{"formula": "a-InGaZnO4", "case": "O atom (bonded to 1 Ga and 3 Zn; to 1 Ga and 2 Zn without the defect; 2.98 Å from the defect) at an O vacancy (charge 0; the missing O was bonded to 2 In and 1 Zn; nearest metals Zn at 1.7 Å, In at 1.8 Å, In at 2.2 Å, Zn at 2.7 Å and Zn at 3.1 Å)", "xc": "r²SCAN", "remark": "not checked against measurements; a learned potential made the glass; with the core hole its sign may differ", "initial-state oxygen 1s core-electron binding energy minus its mean value in the film without defects [eV]": 0.49, "O 1s binding energy shift in the initial-state approximation, relative to the same atom without the defect [eV]": 0.12}